DFT results

| Compound | System | Theory | Remark | ε(0/-2) − E$_{VBM}$, a-In$_{3}$GaZn$_{2}$O$_{8}$ [eV] |
|---|---|---|---|---|
| interstitial O near the a-HfO$_{2}$/a-In$_{3}$GaZn$_{2}$O$_{8}$ interface | 0.5 Å into the amorphous In3GaZn2O8 from interface 2, bonded to 1 Hf + 1 O + 2 Zn at charge 0, bonded to 2 Hf + 1 Zn at charge -2 | HISS | one site in one model; includes a wider rearrangement of the stack; the defect moves or rebonds away from this site; the same calculation in HSE06 missed its lab check | 2.12 |